Simulation summary

With mBJ, we obtain for Sr2HfTiO6 (Amm2) (remark: doubtful) a hole effective mass (harmonic mean over directions) of 1.605 m₀.

Calculations on trigonal cadmium sulfide (CdS) (#156) with GGA-PBEsol yield a hole effective mass (harmonic mean over directions) of 0.285 m₀. Experiment gives CdS (P63mc) a hole mass of 0.8 m_e (300 K).

Calculations on monoclinic CuGaCl4 (#10) with PBE+D3(BJ) (remark: doubtful) yield a hole effective mass (harmonic mean over directions) of 5.053 m₀.

With DFT-LDA, we obtain for tetragonal Al2S2Te (#109) (in the Ga2S2Te lattice) a hole effective mass (harmonic mean over directions) of 1.573 m₀.

With r²SCAN+rVV10, we obtain for tetragonal AgBiO2 (#99) (remark: doubtful: the gap is so narrow that the bands may be inverted) a hole effective mass (harmonic mean over directions) of 0.526 m₀.

Calculations on tetragonal MgSn2ZnO4 (#129) (under 4 GPa pressure) with PBE+D3(BJ) yield a hole effective mass (harmonic mean over directions) of 0.662 m₀.

Calculations on monoclinic YScAlN3 (#12) (uniaxially strained by +2.4% along [001], zero transverse strain) with GGA-PBE yield a hole effective mass (harmonic mean over directions) of 0.433 m₀, an energy relative to the unstrained structure of 3.798 meV atom⁻¹ and a σ (uniaxial, tension positive) of 4.125 GPa.

With DFT-LDA, we obtain for monoclinic Al2Ga2SiO8 (#12) (uniaxially strained by +0.8% along [100]) a hole effective mass (harmonic mean over directions) of 3.304 m₀.

With GGA-PBEsol, we obtain for Tl2SrPbI6 (C2/m) (-4.5% biaxial strain in the (001) plane) (remark: doubtful) a hole effective mass (harmonic mean over directions) of 0.413 m₀.

Calculations on rock salt lithium chloride (biaxial ε∥ = -1%, (001) plane) with DFT-LDA (remark: doubtful) yield a hole effective mass (harmonic mean over directions) of 1.067 m₀.

Calculations on MgCdZnS3 (P3m1) with PBE+D3(BJ) yield a hole effective mass (harmonic mean over directions) of 0.468 m₀.

With TPSS, we obtain for monoclinic Mg2Sn2GeO8 (#12) a hole effective mass (harmonic mean over directions) of 6.685 m₀.